* KAlSiO₄ (space group No. 82): RPA@r²SCAN E_f -3.06 eV per atom; vs experiment: KAlSiO4 (kaliophilite): formation enthalpy -2121.3 kJ/mol (298 K)
* InSb (space group No. 141): SOGGA (remark: doubtful) mean Fermi speed 11.43 10⁵ m/s
* InGa₂N₂As (space group No. 156): SevenNet-l3i5 (machine-learned potential) volume per atom 16.7 A^3/atom
* Ti₄TaRh₃ (space group No. 123): r2SCAN meta-GGA D(E) averaged from about 0.2 eV below to about 0.2 eV above EF 0.970 states/eV per atom
* La2Ru3Pt (space group R-3m): DFT (PBEsol) D(E) averaged from about 0.2 eV below to about 0.2 eV above EF 0.726 states/eV per atom
* Cs₂KNaOI₂ (space group No. 71), (001) plane strained biaxially by +2.4%: DFT (PBEsol) (remark: doubtful: two programs disagree under PBEsol) lowest ω_opt(Γ) (< 0 if imaginary) 24.30 cm⁻¹
* γ'-MoC (space group No. 194), at 12 GPa: PET-OMat-S (machine-learned potential) (remark: without LO-TO splitting) top zone-centre optical mode 743 cm⁻¹
* MgZrCu₄ (space group No. 216): SevenNet-l3i5 (machine-learned potential) bulk modulus B0 121 GPa
* ordered Cd₀.₅Zn₀.₅SiSb₀.₅P₁.₅ (space group No. 1), at 4 GPa: DFT (PBEsol) calculated VBM–CBM gap 0.82 eV
* VCr₃W₂ (space group No. 38): SevenNet-0 (machine-learned potential) isotropic aggregate VS 1.174 km s⁻¹, Debye temperature ΘD from the average sound velocity 167.8 K
* MnPt (space group P4/mmm): r²SCAN+rVV10 D(E) averaged from about 0.4 eV below to about 0.4 eV above EF 0.338 states/eV per atom, highest spin magnetic moment among all atomic sites 4.021 μ_B; vs experiment: ordered moment 4.3 μB (for Mn, neutron diffraction)
* SbNS2Cl6 (space group Immm): PBEsol+D3 (remark: without LO-TO splitting) top zone-centre optical mode 1516 cm⁻¹
* Y2Ga3N5 (space group Imm2): DFT (PBEsol) (remark: without LO-TO splitting) top zone-centre optical mode 728 cm⁻¹
* Sc2HfO (space group P63/mmc): HSE06 hybrid DFT (remark: without LO-TO splitting) top zone-centre optical mode 348 cm⁻¹
* Mg2ZnN2 (space group I4/mmm), -1.2% biaxial strain in the (100) plane: mBJ calculated Eg^dir 1.300 eV
* Hf2ZrS6 (space group Cm), +1% uniaxial strain along [100]: HSE06 hybrid DFT volume per atom 22.9 A^3/atom
* Zn5Cu4 (space group I4/mmm), at 12 GPa: r2SCAN meta-GGA lowest ω_opt(Γ) (< 0 if imaginary) 119.3 cm⁻¹
* V₂WSi₆ (space group No. 21): DFT (PBEsol) Debye temperature ΘD from the average sound velocity 701.3 K
* V₅Ni (space group No. 65): N12 volume per atom 12.5 A^3/atom
* antiperovskite Gd₃AlC, (001) plane strained biaxially by -3.6%: DFT (PBEsol) net magnetic moment μ 4.24 Bohr magnetons per atom
* RhSi2 (space group Fm-3m): r2SCAN meta-GGA D(E) averaged from about 0.2 eV below to about 0.2 eV above EF 0.321 states/eV per atom, mean Fermi speed 8.765 10⁵ m/s, Drude plasma energy ħω_p averaged over directions 6.764 eV, orientationally averaged ρλ figure of merit 9.924 10⁻¹⁶ Ω m²
* Hf₂C (space group No. 164): r2SCAN meta-GGA density 12.40 g/cm³, average distance from each atom to its closest neighbor 2.274 Å, lattice parameter a 3.280 Å, lattice constant c 5.302 Å, average of the 3 shortest interatomic distances from the Hf site 2.274 Å
* Au₃AsSe₄ (space group No. 121): MACE-MPA-0 (machine-learned potential) volume per atom 26.6 A^3/atom
* Sr₂PtAu (space group No. 123): PET-OMat-S (machine-learned potential) bulk modulus B0 45 GPa